Simulation summary

Compound, Symmetry, Functional, Result
orthorhombic BaCu2Zn3, #63, DFT (r2SCAN), optical reflectivity R at 450 nm 51 %; optical reflectivity R at 550 nm 63 %; optical reflectivity R at 633 nm 66 %; optical reflectivity R at 650 nm 67 %
K2Mn3(HPO3)4, R-3m, r2SCAN+U, energy above the convex hull 0.0 meV per atom; theoretical density 3.10 g cm⁻³